{"compound": "CdSiN2", "space_group": "I-42d", "system": "-2.4% biaxial strain in the (001) plane", "method": "SOGGA", "static permittivity": 10.4}
{"compound": "CsK2InCl6", "space_group": "R3", "system": "+2% biaxial strain in the (0001) plane", "method": "PBEsol", "static permittivity": 6.4}